Calculated properties

Calculations on a neutral Se-site vacancy (V(Se)) (site 2 of 5) in Nb2Se9 (space group #15) (44-atom supercell, Se-rich conditions) with r2SCAN+rVV10 (remark: doubtful: it includes the strain energy of another functional's geometry) yield a defect formation energy of 1.0 eV.
With MACE-MPA-0 (machine-learned potential), we obtain for a neutral Sn self-interstitial (Sn(i)) in SnSc2N (space group #194) (32-atom supercell, referenced to the pure elements) (remark: doubtful) a defect formation energy of 4.9 eV.